Calculated properties

According to HSEsol, the (1 0 0) facet of monoclinic CaMnF6 (space group C2/m, #12) (3.9 Å film) (remark: doubtful: the result may have an error that comes from the set-up or the analysis) has a maximum spin magnetic moment on a single atom of 2.592 μ_B.
According to HISS, the neutral Gd vacancy (site 2 of 2) in monoclinic Gd2ZnO4 (space group C2/m, #12) (28-atom cell) (remark: doubtful) has a net spin magnetisation per cell of 46 μ_B and a maximum spin magnetic moment on a single atom of 6.913 μ_B.
According to DFT-PBEsol, orthorhombic Cs2TaBr3ClI2 (space group Fmm2, #42) has a K_0 of 11 GPa.
According to DFT-r2SCAN, a substitutional Ge impurity at the Sb site in tetragonal Sr4SbP2 (space group I-42d, #122) (1 in 4) has a ΔE_sub of 1.70 eV.
At the r2SCAN+D3(BJ) level, monoclinic Te2AsPS (space group C2/m, #12) shows a K_0 of 38 GPa.
According to SCAN+rVV10, the (1 1 0) facet of L21 TaNi2Ga (10.4 Å film) (remark: doubtful: it includes the strain energy of another functional's geometry) has a surface energy of 2.35 J/m^2.
At the EV93 level, Fr2NiCl6 (space group Fm-3m) shows an effective mass of electrons of 1.70 mₑ.
According to DFT-r2SCAN, a substitutional Ge impurity at the As site (site 3 of 5) in rhombohedral InAl2B2As5 (space group R3m, #160) (1 in 15) has an a of 3.798 Å, a c lattice constant of 48.46 Å, a d_avg (doped site to nearest atom) of 2.045 Å and a change in cell volume per atom of -0.307 %.